{"compound": "Ba3Ta2S8", "space_group": "P2/m", "method": "HSE06 with spin–orbit coupling", "undoped conductivity σ divided by scattering time τ at 900 K [×10¹⁸ per Ω m s]": 0.00096}
{"compound": "Cs2Ag2ZrTe4", "space_group": "C222, orthorhombic", "method": "r2SCAN meta-GGA", "remark": "signs depend on the cell's orientation", "NLO coefficient d14 [pm/V]": 8.33}
{"compound": "BaSnSi2O6", "space_group": "Cmcm, orthorhombic", "system": "holes in the valence band", "method": "r²SCAN with spin–orbit coupling", "remark": "The holes are so heavy that they may hop rather than move in bands, which the calculation assumes", "maximum power factor per unit relaxation time (PF/τ) at 300 K [×10¹⁰ W/(m K² s)]": 13, "maximum power factor per unit relaxation time (PF/τ) at 600 K [×10¹⁰ W/(m K² s)]": 22, "maximum power factor per unit relaxation time (PF/τ) at 900 K [×10¹⁰ W/(m K² s)]": 25}
{"compound": "strontium magnesium fluoride (SrMgF4)", "space_group": "Cmcm, orthorhombic", "experiment": "density = 3.9 g/cm³ (X-ray density, X-ray powder diffraction)", "method": "r2SCAN meta-GGA", "ΔE_hull [meV/atom]": 54, "cohesive energy of the solid [eV atom⁻¹]": 5.15, "D_calc [g/cc]": 3.85}
{"compound": "PbAl12O19", "space_group": "P63/mmc", "method": "r2SCAN meta-GGA", "remark": "has imaginary modes", "ion-clamped dielectric constant": 3.41, "real part of the refractive index": 1.85, "birefringence δ": 0.025, "normal-incidence reflectance below the band gap": 0.088, "clamped-ion polarisability [Å³ per formula unit]": 31.5, "largest ω_LO among the polar modes [cm⁻¹]": 892}
{"compound": "Mg2Ga2S5", "space_group": "P-3m1, trigonal", "system": "mobile electrons", "method": "r²SCAN with spin–orbit coupling", "thermopower S with 1e+18 carriers/cm³ at 600 K [μV K⁻¹]": -419, "thermopower S with 1e+19 carriers/cm³ at 600 K [μV K⁻¹]": -229, "thermopower S with 1e+20 carriers/cm³ at 600 K [μV K⁻¹]": -96}
{"compound": "arsenopyrite-type RuSbTe", "space_group": "P21/c, monoclinic", "system": "mobile electrons", "method": "r²SCAN with spin–orbit coupling", "remark": "The undoped crystal's own electrons and holes change the coefficient by 10 μV/K or more up to 10¹⁸ per cm³ at 600 K and up to 10¹⁹ at 900 K, and the second set's often at heavier doping and lower temperature too. Those values, of which some even have their sign reversed, hang on the gap, and on giving electrons and holes the same relaxation time. r2SCAN usually makes a gap too narrow. HSE06 gives these bands a gap of 1.05 eV", "maximum power factor per unit relaxation time (PF/τ) at 300 K [×10¹⁰ W/(m K² s)]": 16, "maximum power factor per unit relaxation time (PF/τ) at 600 K [×10¹⁰ W/(m K² s)]": 39, "maximum power factor per unit relaxation time (PF/τ) at 900 K [×10¹⁰ W/(m K² s)]": 54}
{"compound": "CaAl4O7", "space_group": "C2/c", "system": "at 600 K", "method": "r2SCAN meta-GGA", "κ_ph [W/(m K)]": 3.8, "monoisotopic lattice thermal conductivity [W/(m K)]": 3.8, "polycrystalline lattice thermal conductivity (100 nm grain size) [W/(m K)]": 3.2, "lattice thermal diffusivity α_L [mm²/s]": 1.3, "C_V/V [MJ/(m³ K)]": 2.97, "anharmonic phonon line width in % of frequency (heat-capacity-weighted average)": 4.3}
{"compound": "Sr3CrTi2O9", "space_group": "C2/m, monoclinic", "method": "r²SCAN+U", "remark": "without LO-TO splitting", "highest optical phonon frequency at Γ [cm⁻¹]": 830}
{"compound": "HfGeTe4", "space_group": "Cmc21, orthorhombic", "system": "holes in the valence band", "method": "r²SCAN with spin–orbit coupling", "remark": "The undoped crystal's own electrons and holes change the coefficient by 10 μV/K or more up to 10¹⁸ per cm³ at 600 K and up to 10¹⁹ at 900 K, and the second set's often at heavier doping and lower temperature too. Those values hang on the gap, and on giving electrons and holes the same relaxation time. r2SCAN usually makes a gap too narrow. HSE06 gives these bands a gap of 0.64 eV", "thermopower S with 1e+18 carriers/cm³ at 900 K [μV K⁻¹]": 20, "thermopower S with 1e+19 carriers/cm³ at 900 K [μV K⁻¹]": 182, "thermopower S with 1e+20 carriers/cm³ at 900 K [μV K⁻¹]": 203, "thermopower S with 1e+21 carriers/cm³ at 900 K [μV K⁻¹]": 86}
{"compound": "aluminum monoxycarbide (Al2CO)", "space_group": "R-3m, rhombohedral", "method": "r2SCAN meta-GGA", "computed E_g^dir [eV]": 1.21}
{"compound": "NaCuO", "space_group": "I4/mmm, tetragonal", "method": "r2SCAN meta-GGA", "average vibrational frequency of the sodium atoms [cm⁻¹]": 202, "average vibrational frequency of the copper atoms [cm⁻¹]": 172, "average vibrational frequency of the oxygen atoms [cm⁻¹]": 435}
{"compound": "K2NaInP2", "space_group": "Ibam", "system": "holes", "method": "r²SCAN with spin–orbit coupling", "thermopower S with 1e+18 carriers/cm³ at 900 K [μV K⁻¹]": 762, "thermopower S with 1e+19 carriers/cm³ at 900 K [μV K⁻¹]": 564, "thermopower S with 1e+20 carriers/cm³ at 900 K [μV K⁻¹]": 368, "thermopower S with 1e+21 carriers/cm³ at 900 K [μV K⁻¹]": 186}
{"compound": "BaPdWO6", "space_group": "P312", "system": "at 600 K", "method": "r2SCAN meta-GGA", "phonon frequency below which 50% of the heat is carried for a grain size of 100 nm [cm⁻¹]": 57, "phonon frequency below which 90% of the heat is carried for a grain size of 100 nm [cm⁻¹]": 236}
{"compound": "CaMg2MnS4", "space_group": "I4/mmm, tetragonal", "method": "r2SCAN meta-GGA", "root-mean-square displacement of Ca along one axis at 0 K [Å]": 0.048, "root-mean-square displacement of Mg along one axis at 0 K [Å]": 0.064, "root-mean-square displacement of Mn along one axis at 0 K [Å]": 0.053, "root-mean-square displacement of S along one axis at 0 K [Å]": 0.053}
{"compound": "BaPt(BO3)2", "space_group": "R-3", "method": "r2SCAN meta-GGA", "remark": "without LO-TO splitting", "highest optical phonon frequency at Γ [cm⁻¹]": 1265}
{"compound": "InAlS2", "space_group": "C2/c, monoclinic", "method": "r²SCAN with spin–orbit coupling", "remark": "The undoped crystal's own electrons and holes change the coefficient by 10 μV/K or more up to 10¹⁸ per cm³ at 600 K and up to 10¹⁹ at 900 K, and the second set's often at heavier doping and lower temperature too. Those values hang on the gap, and on giving electrons and holes the same relaxation time. r2SCAN usually makes a gap too narrow. HSE06 gives these bands a gap of 0.92 eV", "undoped conductivity σ divided by scattering time τ at 600 K [×10¹⁸ per Ω m s]": 0.014, "undoped conductivity σ divided by scattering time τ at 900 K [×10¹⁸ per Ω m s]": 0.22}
{"compound": "InP4N7", "space_group": "Pmn21, orthorhombic", "method": "r2SCAN meta-GGA", "remark": "signs depend on the cell's orientation", "linear EO (Pockels) coefficient r33 [pm/V]": -2.50, "linear EO (Pockels) coefficient r51 [pm/V]": 1.73, "linear EO (Pockels) coefficient r13 [pm/V]": 0.71, "linear EO (Pockels) coefficient r23 [pm/V]": -0.33, "linear EO (Pockels) coefficient r42 [pm/V]": 0.25}
{"compound": "BaAl2S4", "space_group": "I422", "system": "at 600 K", "method": "r²SCAN+rVV10", "50% quantile of the κ_L-weighted phonon frequency distribution [cm⁻¹]": 83, "90% quantile of the κ_L-weighted phonon frequency distribution [cm⁻¹]": 268}
{"compound": "Cd5TeSe4", "space_group": "P3m1", "system": "electrons", "method": "HSE06 with spin–orbit coupling", "thermopower S with 1e+18 carriers/cm³ at 300 K [μV K⁻¹]": -218, "thermopower S with 1e+19 carriers/cm³ at 300 K [μV K⁻¹]": -68}
{"compound": "211 MAX phase Ti2AlC", "method": "r2SCAN meta-GGA", "ħΩ_p [eV]": 4.0, "rms electron speed at E_F [×10⁶ m/s]": 0.52, "total density of states at E_F (spin up + spin down) [per eV per atom]": 0.30, "electron-phonon coupling strength": 0.16, "transport EPC parameter": 0.18, "phonon energy at which the cumulative transport electron-phonon coupling reaches half its total [meV]": 34}
{"compound": "wurtzite InSb", "space_group": "P63mc", "method": "r²SCAN+rVV10", "average vibrational frequency of the indium atoms [cm⁻¹]": 114, "average vibrational frequency of the antimony atoms [cm⁻¹]": 122}
{"compound": "Ba2LuFeO6", "space_group": "Fm-3m, cubic", "system": "600 K", "method": "r²SCAN+U", "median phonon MFP for thermal transport [nm]": 25, "median group velocity v_g of the heat carriers [km s⁻¹]": 2.9, "median lifetime of heat-carrying phonons [ps]": 7.0}
{"compound": "Ba3NbO6", "space_group": "P1, triclinic", "method": "HSE06 hybrid DFT", "ion-clamped dielectric constant": 4.17, "real part of the refractive index": 2.04, "birefringence δ": 0.300, "normal-incidence reflectance below the band gap": 0.117, "clamped-ion polarisability [Å³ per formula unit]": 21.5}
{"compound": "NaSrP3O9", "space_group": "P-1", "method": "r2SCAN meta-GGA", "root-mean-square displacement of Na along one axis at 0 K [Å]": 0.068, "root-mean-square displacement of Sr along one axis at 0 K [Å]": 0.041, "root-mean-square displacement of P along one axis at 0 K [Å]": 0.042, "root-mean-square displacement of O along one axis at 0 K [Å]": 0.062}
{"compound": "scandium triiodide (ScI3)", "space_group": "R-3, rhombohedral", "system": "600 K", "method": "r²SCAN+rVV10", "median group velocity of heat-carrying phonons along the direction of highest thermal conductivity [km s⁻¹]": 1.1, "median lifetime of heat-carrying phonons along the direction of highest thermal conductivity [ps]": 5.0}
{"compound": "MgMn2GaO6", "space_group": "P1, triclinic", "system": "600 K", "method": "r²SCAN+U", "50% quantile of the κ_L-weighted phonon frequency distribution [cm⁻¹]": 88, "90% quantile of the κ_L-weighted phonon frequency distribution [cm⁻¹]": 244}
{"compound": "Cd5Te4Se", "space_group": "P3m1, trigonal", "method": "r²SCAN and r²SCAN+rVV10", "low-frequency dielectric constant": 10}
{"compound": "SrMo2O5(SeO3)2", "space_group": "P-1", "method": "HSE06 hybrid DFT", "ion-clamped dielectric constant": 3.62, "real part of the refractive index": 1.90, "birefringence δ": 0.288, "normal-incidence reflectance below the band gap": 0.097, "clamped-ion polarisability [Å³ per formula unit]": 25.8}
{"compound": "LBO (lithium triborate)", "system": "mobile electrons", "method": "HSE06 with spin–orbit coupling", "thermopower S with 1e+18 carriers/cm³ at 900 K [μV K⁻¹]": -768, "thermopower S with 1e+19 carriers/cm³ at 900 K [μV K⁻¹]": -570, "thermopower S with 1e+20 carriers/cm³ at 900 K [μV K⁻¹]": -373, "thermopower S with 1e+21 carriers/cm³ at 900 K [μV K⁻¹]": -182}
{"compound": "barium yttrium oxide (BaY2O4)", "space_group": "Fd-3m, cubic", "system": "300 K", "method": "r2SCAN meta-GGA", "median phonon MFP for thermal transport [nm]": 61, "median group velocity v_g of the heat carriers [km s⁻¹]": 2.6, "median lifetime of heat-carrying phonons [ps]": 20}
{"compound": "CuInMo2O8", "space_group": "C2/c, monoclinic", "system": "600 K", "method": "r2SCAN meta-GGA", "median group velocity of heat-carrying phonons along the direction of highest thermal conductivity [km s⁻¹]": 2.0, "median lifetime of heat-carrying phonons along the direction of highest thermal conductivity [ps]": 1.9}